First-principles data

At the HSE06 hybrid DFT level, Mg4Zn2S4TeSe (Cm) (+1.5% shear strain between [001] and [010]) shows a mean distance to the closest neighbouring atom of 2.428 angstrom, a shortest bond length from Se to its first coordination sphere of 2.479 angstrom and a longest Se bond length in the first coordination shell of 2.595 angstrom.